Calculated properties

Calculations on a Ga atom (bonded to 4 O; to 5 O without the defect; 2.49 Å from the defect) at an O vacancy holding two H (charge +2; as one H on metal and a hydroxyl; the missing O was bonded to 3 Ga; nearest metals Ga at 1.8 Å, Ga at 2.1 Å, Ga at 2.1 Å, Ga at 3.1 Å and Ga at 3.6 Å) in amorphous In-Ga oxide (In:Ga = 1:5) with LAK on r2SCAN geometries (remark: such values missed their lab check; a learned potential made the glass) yield a NQCC C_Q for Ga-71 of 23.0 MHz.